gadolinium pyrosilicate (No. 14); DFT-HSE06; largest spin moment on one atom 6.928 μB
MoInO4 (Cmmm), (010) surface, 6.8 Å film; PBEsol+U+SOC; largest spin moment on one atom 0.898 μB; largest orbital moment on one atom, in size 0.063 μB
Rb2RhCo2S4 (No. 69), (110) surface, 9.8-Å-thick slab; DFT-r2SCAN; largest spin moment on one atom 1.800 μB
neptunium monoxide (No. 225); MS-PBEl; largest spin moment on one atom 3.321 μB